DFT results

- intermetallic HfZr3Bi4 in Pmmn, hafnium-site sodium (Na_Hf), on 1 of 4 sublattice sites: DFT (PBEsol) substitution energy 0.9 eV
- zinc manganese telluride ZnMn2Te4 in I41/amd, zinc-site cadmium (Cd_Zn), on 1 of 4 sublattice sites: DFT (PBEsol) substitution energy 0.2 eV
- SrAuP in P-6m2, Ba substituting for Sr (site 1 of 2), 1 in 12: PET-OMat-S (machine-learned potential) substitution energy 0.2 eV
- Zn5Cd3S5Se3 in Cm, selenium-site arsenic (As_Se) (next to 2 Cd and 2 Zn), on 1 of 6 sublattice sites: N12 (remark: doubtful: it includes the strain energy of another functional's geometry) substitution energy 1.9 eV